Computed values

crystal & space group & method & result & observed \\
\hline
C₅H₈O₃S₂ & #14 & r²SCAN+rVV10 shifted to the HSE06 gap & refractive index n (λ → ∞) 1.74; electronic dielectric constant 3.03; optical constant n at 589 nm 1.78; Δn(λ → ∞) 0.153; birefringence at 589 nm 0.192; reciprocal dispersive power 24 & - \\
Li3Cr2(CO3)2(PO4)2 & P1 & r²SCAN+U shifted to the HSE06 gap & refractive index n (λ → ∞) 2.39; electronic dielectric constant 5.72; optical constant n at 589 nm 1.66; Δn(λ → ∞) 0.929; birefringence at 589 nm 0.315; direct optical absorption onset E_onset at 1 μm⁻¹ 0.95 eV & - \\
AgPdSbSe₃ & #19 & r²SCAN+rVV10 shifted to the HSE06 gap & refractive index n (λ → ∞) 3.99; electronic dielectric constant 15.9; optical constant n at 589 nm 4.41; Δn(λ → ∞) 0.545; birefringence at 589 nm 1.441; direct optical absorption onset E_onset at 1 μm⁻¹ 1.22 eV & - \\
C₇H₈O₂S & #2 & r²SCAN+rVV10 shifted to the HSE06 gap & refractive index n (λ → ∞) 1.82; electronic dielectric constant 3.33; optical constant n at 589 nm 1.89; Δn(λ → ∞) 0.461; birefringence at 589 nm 0.559; reciprocal dispersive power 15 & - \\
Al₂Se₃ & #109 & r²SCAN+rVV10 shifted to the HSE06 gap & refractive index n (λ → ∞) 2.24; electronic dielectric constant 5.00; optical constant n at 589 nm 2.33; Δn(λ → ∞) 0.001; birefringence at 589 nm 0.004; reciprocal dispersive power 18 & - \\
Cs₂ThUS₆ & #225 & r²SCAN shifted to the HSE06 gap + SOC & refractive index n (λ → ∞) 2.59; electronic dielectric constant 6.72; optical constant n at 589 nm 3.36; direct optical absorption onset E_onset at 1 μm⁻¹ 1.61 eV; computed absorption onset relative to the band gap 0.28 eV; direct optical absorption onset E_onset at 10 μm⁻¹ 2.09 eV & - \\
GaNbF6 & P312 & r²SCAN shifted to the HSE06 gap & refractive index n (λ → ∞) 1.63; electronic dielectric constant 2.66; optical constant n at 589 nm 1.67; Δn(λ → ∞) 0.028; birefringence at 589 nm 0.031; reciprocal dispersive power 25 & - \\
moskvinite-(Y) (KNa₂YSi₆O₁₅) & - & r²SCAN shifted to the HSE06 gap & refractive index n (λ → ∞) 1.55; electronic dielectric constant 2.39; optical constant n at 589 nm 1.56; Δn(λ → ∞) 0.007; birefringence at 589 nm 0.007; reciprocal dispersive power 75 & - \\
CoFeAlO₄ & #76 & r²SCAN+U shifted to the HSE06 gap & refractive index n (λ → ∞) 2.06; electronic dielectric constant 4.26; optical constant n at 589 nm 2.17; Δn(λ → ∞) 0.007; birefringence at 589 nm 0.008; reciprocal dispersive power 11 & - \\
Ag2Zr(PO4)2 & P-3 & r²SCAN shifted to the HSE06 gap & refractive index n (λ → ∞) 1.75; electronic dielectric constant 3.05; optical constant n at 589 nm 1.77; Δn(λ → ∞) 0.013; birefringence at 589 nm 0.014; reciprocal dispersive power 44 & - \\
CsLiNbF₆ & #149 & r²SCAN shifted to the HSE06 gap & refractive index n (λ → ∞) 1.45; electronic dielectric constant 2.11; optical constant n at 589 nm 1.46; Δn(λ → ∞) 0.002; birefringence at 589 nm 0.002; direct optical absorption onset E_onset at 1 μm⁻¹ 7.93 eV & - \\
CH₃NH₃SnI₃ & #6 & r²SCAN+rVV10 shifted to the HSE06 gap & refractive index n (λ → ∞) 2.68; electronic dielectric constant 7.18; optical constant n at 589 nm 2.98; Δn(λ → ∞) 0.207; birefringence at 589 nm 0.078; direct optical absorption onset E_onset at 1 μm⁻¹ 0.86 eV & - \\
C₈H₁₄B₂F₈N₂ & #14 & r²SCAN+rVV10 shifted to the HSE06 gap & refractive index n (λ → ∞) 1.54; electronic dielectric constant 2.36; optical constant n at 589 nm 1.56; Δn(λ → ∞) 0.103; birefringence at 589 nm 0.119; reciprocal dispersive power 28 & - \\
LaTiVO₆ & #143 & r²SCAN shifted to the HSE06 gap & refractive index n (λ → ∞) 2.21; electronic dielectric constant 4.89; optical constant n at 589 nm 2.30; Δn(λ → ∞) 0.186; birefringence at 589 nm 0.218; reciprocal dispersive power 19 & - \\
RbBe₂F₅ & #5 & r²SCAN shifted to the HSE06 gap & refractive index n (λ → ∞) 1.35; electronic dielectric constant 1.83; optical constant n at 589 nm 1.36; Δn(λ → ∞) 0.002; birefringence at 589 nm 0.002; reciprocal dispersive power 130 & RbBe2F5 (phase not stated): refractive index 1.332 (mean index) \\
NaAgPtF₆ & #163 & r²SCAN shifted to the HSE06 gap & refractive index n (λ → ∞) 1.72; electronic dielectric constant 2.95; optical constant n at 589 nm 1.78; Δn(λ → ∞) 0.017; birefringence at 589 nm 0.014; reciprocal dispersive power 14 & - \\